First-principles data

bare Cu(110), MoCl5 adsorbed on a full inhibitor layer of (dimethylamino)trimethylsilane (bound by SiMe3(NMe2) → SiC5H14N* + ½ H2; 1.9 per nm²), less one molecule per cell,, 1.08 nm² cell / r2SCAN+rVV10 (remark: the inhibitors move aside, over an unknown barrier) / shortest Cl–Cu distance between the molecule and the surface (Cl in the molecule, Cu in the surface): 2.23 Å / vertical distance of the precursor's Mo above the undisturbed layer's highest heavy atom: -2.5 Å / Q$_{Bader}$(adsorbate): -1.35 e
amorphous Si$_{3}$N$_{4}$, surface groups: 4.3 NH$_{2}$/nm² + 4.3 NH/nm², reaction N-H* + CCTBA → N-Co2(CO)6(C6H10·H)* (with further changes of bonds; CCTBA = dicobalt hexacarbonyl tert-butylacetylene), 1.16 nm² slab cell, gas phase at 10 Pa / transition-state theory on ωB97M-V//r2SCAN+rVV10 (remark: r2SCAN+rVV10 missed its lab check on sticking probabilities; a higher saddle may lie on the way; a lower path may exist; a lower, reacted state exists; its edge-sharing tetrahedra may be unusually reactive; its electronic state is in doubt; one patch of a glass that a learned potential made; the slab has a lower form; with estimated vibrations) / log10(k/s⁻¹) from the adsorbed state at 250 °C: -6.8
clean TiN(100), reaction Mo(MeCp)(CO)2(NO) → O* + C8H7MoNO2* (Mo(MeCp)(CO)2(NO) = dicarbonyl(methylcyclopentadienyl)(nitrosyl)molybdenum) at a full inhibitor layer of aniline (bound by aniline → C6H6N* + ½ H2; 4.5 per nm²), 1.78 nm² slab cell, gas phase at 10 Pa / transition-state theory on r2SCAN+rVV10 (remark: not checked against measurements; from a constrained structure, not a true saddle; its electronic state is in doubt; with estimated vibrations) / Arrhenius activation energy at 250 °C, relative to the adsorbed state: 3.38 eV / log10 of the forward prefactor in s⁻¹ at 250 °C, with the adsorbed state as the initial state: 10.5 / log10(k/s⁻¹) from the adsorbed state at 250 °C: -22.1
amorphous SiO$_{2}$ with 4.1×10¹⁴ OH/cm², reaction CoCp(CO)2 → Co(C5H5)(CO)* + CO (CoCp(CO)2 = dicarbonyl(cyclopentadienyl)cobalt) at a full inhibitor layer of bis(dimethylamino)dimethylsilane (bound by SiMe2(NMe2)2 + H* → SiC4H12N* + C2H7N; 2.1 per nm²), less one molecule per cell,, surface cell area 1.45 nm² / HSE06-D3(BJ)//r2SCAN+rVV10 (remark: not checked against measurements; one patch of a glass that a learned potential made; the reference layer relaxed to a lower form; the slab has a lower form) / transition-state level, with the zero of energy at the separated reactants: 1.30 eV / activation barrier from the adsorbed state: 1.99 eV / ΔE$_{TS}$ = E$_{TS}$(with inhibitor) − E$_{TS}$(without inhibitor), best site on each surface: 0.20 eV / reaction energy with the products still adsorbed, referenced to the separated reactants: 1.21 eV / overall reaction energy, separated reactants to separated products: 1.41 eV
bare W(110), reaction SiH3(NSi2H6) → SiH3(NSi2H6)* (between the inhibitors) at a full inhibitor layer of aniline (bound by aniline → C6H6N* + ½ H2; 2.7 per nm²), 1.48 nm² cell, gas at 10 Pa / transition-state theory on rev-vdW-DF2//r2SCAN+rVV10 (remark: not checked against measurements; from a constrained structure, not a true saddle; the inhibitors move aside, over an unknown barrier; the top may be a constrained point on the way into the layer; with estimated vibrations) / log10 of the site-normalized net reaction rate in s⁻¹ at 150 °C, with competing channels neglected: 1.9 / log10 of the site-normalized net reaction rate in s⁻¹ at 250 °C, with competing channels neglected: 1.0 / log10 of the site-normalized net reaction rate in s⁻¹ at 350 °C, with competing channels neglected: -1.8
amorphous HfO$_{2}$ with 6.7×10¹⁴ OH/cm², reaction O-H* + ZrCp(NMe2)3 → O-Zr(C5H5)(NMe2)2* + HNMe2 (ZrCp(NMe2)3 = (cyclopentadienyl)tris(dimethylamido)zirconium) at a full inhibitor layer of (dimethylamino)trimethylsilane (bound by SiMe3(NMe2) + H* → SiC3H9* + C2H7N; 2.5 per nm²), 1.19 nm² slab cell, gas phase at 10 Pa / transition-state theory on ωB97M-V//r2SCAN+rVV10 (remark: not checked against measurements; a surface atom is drawn up, over an unknown barrier; an unconfirmed saddle; one patch of a glass that a learned potential made; other bonds change too; with estimated vibrations) / log10 of the site-normalized net reaction rate in s⁻¹ at 150 °C, with competing channels neglected: -20.2 / log10 of the site-normalized net reaction rate in s⁻¹ at 250 °C, with competing channels neglected: -17.4 / log10 of the site-normalized net reaction rate in s⁻¹ at 350 °C, with competing channels neglected: -15.4
pristine Ru(10-10), reaction [C6H6N]* + MoCl5 → Cl* + [C6H6N]MoCl4* at a full inhibitor layer of aniline (bound by aniline → C6H6N* + ½ H2; 3.3 per nm²), surface cell area 0.92 nm² / r2SCAN+rVV10 (remark: not checked against measurements; its electronic state is in doubt; r2SCAN+rVV10's magnetism here may be an artefact; the adsorbed precursor is ionized, so this holds only at about one per cell) / activation barrier from the adsorbed state: 0.68 eV
Si(110), with one H on each top Si atom, reaction Si-H* + MoOCl4 → Si-MoOCl3* + HCl, 1.25 nm² cell / HSE06-D3(BJ)//r2SCAN+rVV10 (remark: not checked against measurements; its electronic state is in doubt) / reaction energy with the products still adsorbed, referenced to the separated reactants: 0.20 eV / byproduct desorption energy, E$_{des}$: 0.27 eV
amorphous MoO3 with 4.1 OH per nm² (a model of molybdenum's native oxide), reaction C4H9S* + H2O → BuSH + OH* at a full inhibitor layer of butanethiol (bound by BuSH + OH* → C4H9S* + H2O; 4.1 per nm²), 1.46 nm² cell / r2SCAN+rVV10 (remark: this method missed its lab check on layers' densities and losses; from a constrained structure, not a true saddle; one patch of a glass that a learned potential made) / activation barrier from the adsorbed state: 1.48 eV / transition-state level, with the zero of energy at the separated reactants: 0.81 eV
wz-CoO(0001) with 5.7 bridging OH nm⁻², as a model of the native oxide on cobalt, reaction Mo(C6H6)2 → C12H11Mo* + H* (by C-H scission), 1.40 nm² slab cell, gas phase at 10 Pa / transition-state theory on rev-vdW-DF2//r2SCAN+rVV10 (remark: this method missed its lab check on sticking probabilities; a lower path may exist; a structure isn't fully relaxed; the product can fall back, so it assumes a further step that takes 1 s; this method nearly closes the oxide's gap; with estimated vibrations) / log10 of the site-normalized net reaction rate in s⁻¹ at 150 °C, with competing channels neglected: -20.0 / log10 of the site-normalized net reaction rate in s⁻¹ at 250 °C, with competing channels neglected: -18.6 / log10 of the site-normalized net reaction rate in s⁻¹ at 350 °C, with competing channels neglected: -17.7 / log10 of the site-normalized net reaction rate in s⁻¹ at 450 °C, with competing channels neglected: -17.0
amorphous Al2O3 with 7.2 OH per nm², reaction O-[C8H11O2Si]* + MoCl5 → O-MoCl4* + [C8H11O2Si]Cl at a full inhibitor layer of trimethoxy(phenyl)silane (bound by SiPh(OMe)3 + H* → SiC8H11O2* + CH4O; 1.8 per nm²), less one molecule per cell,, 1.11 nm² cell / rev-vdW-DF2//r2SCAN+rVV10 (remark: not checked against measurements; one patch of a glass that a learned potential made; the slab has a lower form) / reaction energy with the products still adsorbed, referenced to the separated reactants: -1.94 eV / overall reaction energy, separated reactants to separated products: -0.28 eV
hydroxylated wurtzite ZnO(0001) (5.6 bridging OH/nm²), reaction [C6H5N]H* + MoCl5 → [C6H5N]MoCl4* + HCl at a full inhibitor layer of aniline (bound by aniline + OH* → C6H6N* + H2O; 4.9 per nm²), surface cell area 1.44 nm² / HSE06-D3(BJ)//r2SCAN+rVV10 (remark: not checked against measurements; from a constrained structure, not a true saddle; the polar slab has an unscreened field) / transition-state level, with the zero of energy at the separated reactants: 3.19 eV